Calculated properties

gaseous AgMe⁺, doublet, cation of: methylsilver
functional: ωB97X-D3(BJ)
Ag-C distance: 2.277 Å